Task: estimate the BLYP result for the (100) surface plane of Au3Al2 in Pnma (6.0 Å film).
Answer: E_vac − EF 3.96 eV

Q: What does HSE06 give for In4AsNSb2 in Pm?
A: The theoretical band-gap energy is 0.00 eV.

Q: What does MACE-MPA-0+D3(BJ) (machine-learned potential) give for Ca4Al3GaAs4O4 in Cm?
A: The formation energy per atom is -1.90 eV atom⁻¹.

Q: What does B1WC give for gallium substituting for boron in Ba2BO3Br in P-3m1 (1 in 6)?
A: The theoretical widest DOS gap near the Fermi level EF is 4.726 eV and the theoretical HOMO-LUMO gap is 4.726 eV.

Task: estimate the PET-OMat-S (machine-learned potential) result for Ti4CrAlN2 in P-6m2 (remark: without LO-TO splitting).
Answer: ω_max(Γ) 558 cm⁻¹

Task: estimate the vdW-DF result for the (001) surface plane of NbFeGe in Pnma (10.5 Å film).
Answer: theoretical band-gap energy 0.00 eV

Q: What does HSE06 give for the (001) surface plane of Ir2CoGe4 in C2/m (11.1 Å film) (remark: doubtful: it includes the strain energy of another functional's geometry)?
A: The surface energy is 1.47 J m⁻².

Task: estimate the vdW-DF-cx result for V5W4Cr in P4/mmm.
Answer: density of states within about 0.2 eV of the Fermi energy 0.861 states/eV per atom